Compound & Functional & Remark & out-of-plane static dielectric constant of the film material (bulk value) & Surface-normal component of the film material's bulk electronic dielectric tensor \\
\hline
P63mc BeO(10-10) on P42/mnm RuO2(101) & r²SCAN+rVV10 & this method missed its lab check & 6.71 & 2.95 \\
cubic La2O3 (110)/bcc Mo (110) interface & r²SCAN+rVV10 & this method missed its lab check & 16.6 & 4.03 \\
hexagonal AlN (10-10)/fcc Cu (100) interface & r²SCAN+rVV10 & this method missed its lab check & 7.74 & 4.19 \\
tetragonal HfO2 (001) (distorted by relaxation)/hexagonal Ru (10-11) interface & r²SCAN+rVV10 & this method missed its lab check & 16.9 & 4.48 \\
zircon-type HfSiO4 (110)/cubic TaN (100) interface & r²SCAN+rVV10 & this method missed its lab check & 11.4 & 3.66 \\
SiO2 (100) (I-42d)/1L WSe2 interface & r²SCAN+rVV10 & this method missed its lab check & 3.75 & 2.20 \\
tetragonal Zr3GeO8 (101)/1L WSe2 interface & r²SCAN+rVV10 & this method missed its lab check & 24.4 & 4.86 \\
zircon-type ZrSiO4 (110)/cubic TiC (100) interface & r²SCAN+rVV10 & this method missed its lab check & 12.5 & 3.83 \\